Computed values

According to r²SCAN, the (010) surface of CaZnO2 (space group Pna21) (ending in O over CaZn, O and CaZnO, from the bulk band edges) has an ionization energy of 4.91 eV.
According to r²SCAN+U, the (001) tetragonal Al2FeO4 surface (space group I41/amd, tetragonal) (a half layer of Fe termination above 2 O, from the bulk band edges) has an ionization energy of 4.32 eV.
At the HSE06 level, the (110) orthorhombic B2CsNbO6 surface (space group Pmn21, orthorhombic) (a half layer of O termination above B, a half layer of O and O, from the bulk band edges) shows an ionization energy of 6.84 eV.
At the HSE06 level, the (100) tetragonal MgN2Ti surface (space group I41/amd, tetragonal) (MgN2Ti termination above MgN2Ti, from the bulk band edges) shows an ionization energy of 4.47 eV.
According to r²SCAN, the (101) surface of KCuAlF6 (space group Pnma) (ending in F over Cu and K, from the bulk band edges) has an ionization energy of 6.35 eV.
At the HSE06 level, the (11-20) rhombohedral B12ClCs3H12 surface (space group R-3m, rhombohedral) (a half layer of Cs termination above 2 H, from the bulk band edges) shows an ionization energy of 6.18 eV.
According to r²SCAN, the (001) surface of Ba2SrO3 (space group Immm) (ending in Ba over O, from the bulk band edges) has an ionization energy of 2.97 eV.
According to HSE06, the (110) double perovskite Ba2O6SbY surface (2 O termination above Ba2YSbO2, from the bulk band edges) has an ionization energy of 6.73 eV.
According to r²SCAN, the (001) surface of HfTiO4 (space group I-4m2) (ending in O over Ti, from the bulk band edges) has an ionization energy of 6.98 eV.
According to HSE06, the (011) monoclinic As2O8Zn3 surface (space group P21/c, monoclinic) (O (out of AsO) termination above Zn, O, As (out of AsO) and O, from the bulk band edges) has an ionization energy of 9.03 eV.
At the r²SCAN+rVV10 level, the (101) orthorhombic AgCl3Rb2 surface (space group Pnma, orthorhombic) (Ag termination above 2 Cl, from the bulk band edges) shows an ionization energy of 6.26 eV.
At the r²SCAN level, the (10-11) rhombohedral FeNiSb2Ti2 surface (space group R3m, rhombohedral) (Sb termination above Ti and Ni, from the bulk band edges) shows an ionization energy of 4.93 eV.